Calculated properties

DFT (PBEsol) run on (101)-oriented alpha-cristobalite SiO₂ with 4.9 Q3 Si-OH surface sites per nm², band of the symmetric Mo-Cl stretch of Cl bonded to Mo (one mode per cell) at the reacting site after the step O-MoCl4* + N2H4 → O-MoCl3(NHNH2)* + HCl (earlier: MoCl5 binds at O-H and loses Cl as HCl), 1.6 nm² surface cell (remark: the product may have lower forms) finished: mean bond length ⟨r⟩ of the stretching bonds = 2.262 angstrom